Within r2SCAN meta-GGA, rubidium silanide (#11) is found to have a mean electron effective mass of 0.70 electron masses.